HSE06 run on h-BN (P63/mmc, #194), defect pair of a B antisite on the N site and a B antisite on the N site, at the measured lattice, charge +1, spin 1/2, about Cs symmetry, nucleus: B with 2 N at 1.44 to 1.45 Å and 1 B at 1.79 Å, 1.79 Å from the atom with the most spin, mean of 2 alike (remark: in a test radical the isotropic part was over 25% off the all-electron value) finished: isotropic hyperfine parameter a for ¹¹B = -8.67 MHz, dipolar hyperfine coupling T of ¹¹B (A∥ = a_iso + 2T) = 0.61 MHz